ωB97M-V//ωB97X-D3(BJ) run on I⁻ formation from gas-phase CF₃I⁻ by neutral loss of CF₃ (remark: not checked against measurements) finished: D(0 K) = 0.54 eV
TASK on r2SCAN+rVV10 geometries run on Mo/o-Hf₀.₅Zr₀.₅O₂/Mo stack in short circuit ((001)-oriented Pca2_1 film, (110)-oriented metal), 8 cation planes thick, ordered alloy, bcc Mo strained to fit the film, single domain, polarization counted from cubic fluorite, with Si in place of all the outermost cations at its top interface, polarized toward the top interface (remark: not checked against measurements; an interface reacted) finished: n-type Schottky barrier shift at the top interface with respect to the stoichiometric case = -0.63 eV
r2SCAN+rVV10 run on Ti(NMe2)4 adsorbed on Si(111), with one H on each top Si atom, molecularly adsorbed at 0.87 per nm² finished: E_def,surf = 0.02 eV, E_def(adsorbate) = 0.06 eV, ΔE_int of the deformed adsorbate and slab = -0.59 eV, E_ads,nl (nonlocal dispersion part of the adsorption energy) = -0.50 eV
r2SCAN-D4//ωB97X-D3(BJ) run on the gas-phase dissociative ionization e⁻ + SnFBr2 → SnFBr + Br⁺ + 2 e⁻ (remark: not checked against measurements) finished: 0 K thermochemical limit for the reaction = 13.32 eV
HISS run on Si dangling bond with two Si and one O back bonds near the Si(001)/HfO₂ interface, in the silicon, 0.5 Å away from interface 1 with HfO₂, top (001) face (remark: one site in one model; the same calculation in HSE06 failed its lab check) finished: trap energy ET − EV for the +1/0 transition, referenced to the Si valence band = 0.42 eV, trap energy ET − EV for the 0/-1 transition, referenced to the Si valence band = 1.36 eV
r²SCAN run on 4H-SiC, silicon divacancy, Si(h) and Si(k) sites, total magnetization 6 μ_B (q = -2) and 5 μ_B (q = -3), metastable structure at both q = -2 and q = -3 (remark: the same atoms are lower as another defect; the pair isn't bound at some charges; from an extrapolated curve; such barriers missed their lab check, and real ones can be far lower) finished: classical electron trapping barrier from configuration-coordinate potential energy curves, defect charge -2 before capture = 0.01 eV
PBEsol on rescaled r2SCAN geometries run on Os (space group P6₃/mmc, #194), isolated [0001] wire in vacuum, 1 nm in diameter,, 24 atoms/cell (remark: this method missed its lab check on elements' work functions) finished: electron work function = 4.98 eV
LDA on r2SCAN+rVV10 geometries run on polar o-phase (Pca21) Hf₀.₅Zr₀.₅O₂ (111) film with 5 layers of metal ions and vacuum on both sides, polar c axis, alternating Hf/Zr planes, 2 × (O → 2 F) per 45 Å² surface cell on each side (remark: not checked against measurements; includes the effect of the field from its faces' net charge) finished: area-normalized excess energy ΔE/2A (average of both faces, relative to the crystal and free HF and H₂O at 0 K) = 0.044 J m-2, E_rel w.r.t. bulk monoclinic P21/c, HF(g) and H₂O(g) at 0 K = 55.7 meV per cation, reaction energy relative to the bare film per O replaced by 2 F, consuming HF and releasing H₂O (negative if favorable) = -2.190 eV